Simulation summary

Compound & Space group & Case & Theory & Volume [Å³/atom] \\
\hline
In2Al4NP5 & Cm & +1.5% uniaxial strain along [100] & PBEsol & 20 \\